DFT results

1. W-terminated WC(0001) with a Ca(111) overlayer: r2SCAN+rVV10 work of separation 2.21 J/m², work of adhesion (at most twice the metal's surface energy) 1.12 J/m², contact angle 0 degrees, spacing 2.84 Å
2. ScPd3 on ZnO(0001): r²SCAN interface energy -1.95 J/m²
3. PbZr0.5Ti0.5O3/LaGa0.5In0.5O3 interface on PrScO3(001): a dielectric-dependent hybrid + SOC (remark: this method failed a lab check: barrier for electrons) electron barrier from the first layer into the second 1.035 eV
4. VGe2 on ZnTe(001): r2SCAN with HSE06 band edges (remark: this method failed its lab check) electron barrier 1.20 eV, hole barrier 0.76 eV
5. I4/mmm SrGa4(101) on P-3m1 Ge2Sb2Te5(0001): r2SCAN+rVV10 shortest distance across 2.69 Å, interface dipole -2.14 eV
6. V on SiGe(001): r2SCAN with HSE06 band edges electron barrier 0.62 eV, hole barrier 0.42 eV
7. IrSi(010) with a Fe(110) overlayer: r2SCAN+rVV10 work of separation 4.44 J/m², work of adhesion (at most twice the metal's surface energy) 4.44 J/m², contact angle 56 degrees, spacing 1.97 Å
8. rhombohedral Sb2Te3(0001) covered by fluorite-type NiSi2(111): r2SCAN+rVV10 (remark: this method failed a lab check: work of separation) work of separation 0.51 J/m²
9. Se in place of Ge or Si at the interface of Si0.5Ge0.5 on Si(110), 1.19×10¹⁴ per cm²: HSE (remark: the alloy is an ordered stand-in) energy relative to the main interface site (in place of Si, in the interior of Si) 0.05 eV, energy relative to the main interface site (in place of Ge, in the first atomic layer of Si0.5Ge0.5) 0.00 eV, energy relative to the main interface site (in place of Ge, in the second atomic layer of Si0.5Ge0.5) 0.02 eV, energy relative to the main interface site (in place of Ge, in the interior of Si0.5Ge0.5) -0.02 eV
10. orthorhombic RuAs2(101) covered by trigonal Te(10-10): r2SCAN+rVV10 work of separation 1.65 J/m², shortest distance across 2.63 Å, interface dipole -0.25 eV
11. hexagonal WSe2(0001) covered by α-MoGe2(100): r2SCAN+rVV10 shortest distance across 3.15 Å, interface dipole 0.15 eV
12. Ag3Sb/AlN(0001) contact: r²SCAN interface energy 1.91 J/m²
13. TiAl/AlN(0001) contact: r2SCAN with HSE06 band edges (remark: this method failed its lab check) electron barrier 3.07 eV, hole barrier 2.54 eV
14. YIn/CdZnTe2(110) contact: r2SCAN with HSE06 band edges (remark: this method failed its lab check) electron barrier 0.11 eV, hole barrier 1.37 eV
15. rhombohedral Sb(0001)/cubic ZnS(110) contact: r2SCAN+rVV10 with HSE06 band edges (remark: this method failed a lab check: a barrier's change between two metals on one substrate) electron barrier 1.47 eV, hole barrier 1.93 eV
16. Pnma LaLuO3(001) on Fm-3m PbS(110): r2SCAN+rVV10 with HSE06 band edges valence offset (film less substrate) -1.97 eV
17. rhombohedral KSmS2(10-14) covered by cubic LaPd3(100): r2SCAN+rVV10 (remark: this method failed a lab check: work of separation) work of separation 1.24 J/m²
18. Pt7Cu/GaN(10-10) contact: r2SCAN with HSE06 band edges (remark: this method failed its lab check) electron barrier 1.56 eV, hole barrier 1.59 eV
19. Fm-3m Co(111) on R3m MoS2(0001): r2SCAN+rVV10 shortest distance across 2.17 Å, interface dipole 0.38 eV
20. NiGe/InGaP2(001) contact: r²SCAN interface energy 0.97 J/m²
21. Ama2 Sr2SnS4(010) on R3m InSe(0001): r2SCAN+rVV10 work of separation 0.24 J/m², shortest distance across 3.13 Å, interface dipole -0.15 eV
22. R3m MoS2(0001) on Imm2 SrSi6N8(010): r2SCAN+rVV10 with HSE06 band edges valence offset (film less substrate) 1.23 eV, conduction offset (film less substrate) -1.80 eV
23. fcc Rh(100)/rocksaline MgMoN2(10-12) contact: r2SCAN+rVV10 with HSE06 band edges (remark: this method failed a lab check: a barrier's change between two metals on one substrate) electron barrier 1.20 eV, hole barrier 0.08 eV
24. tetragonal HfO2(001) covered by tetragonal Cu2ZnGeS4(001): r2SCAN+rVV10 with HSE06 band edges valence offset (film less substrate) 3.65 eV, conduction offset (film less substrate) -1.00 eV
25. a-Si0.7Ta0.3O2.15/AlGaAs2 heterojunction: r²SCAN (remark: a learned potential made the glass; this method failed its lab check) insulator density 3.648 g/cm³, insulator's optical permittivity 2.543
26. F-43m ZnSe(110) on Pnma NdRhO3(001): r2SCAN+rVV10 with HSE06 band edges (remark: 4f levels left out) valence offset (film less substrate) -0.08 eV, conduction offset (film less substrate) -0.01 eV
27. a-Si0.6La0.4O1.8/Si heterojunction: r2SCAN with hybrid band edges (remark: a learned potential made the glass; this method failed its lab check) electron barrier 2.479 eV, hole barrier 3.758 eV
28. CaF2(110) with a Nb(110) overlayer: r2SCAN+rVV10 with HSE06 band edges electron barrier 2.92 eV
29. La0.5Bi0.5ScO3/K0.5Ag0.5TaO3 interface on K0.5Ag0.5TaO3(001): a dielectric-dependent hybrid + SOC (remark: this method failed a lab check: barrier for electrons) electron barrier from the first layer into the second -0.860 eV
30. V on 4H-SiC(000-1): r2SCAN with HSE06 band edges (remark: this method failed its lab check) electron barrier 1.36 eV, hole barrier 1.77 eV
31. tetragonal NbPd3(101)/wolframite NiWO4(120) contact: r2SCAN+rVV10 with HSE06 band edges (remark: this method failed a lab check: a barrier's change between two metals on one substrate) electron barrier 0.79 eV, hole barrier 3.10 eV
32. tetragonal Ba2CaWO6(101) covered by tetragonal BaCu2O2(100): r2SCAN+rVV10 with HSE06 band edges valence offset (film less substrate) 1.47 eV, conduction offset (film less substrate) -0.19 eV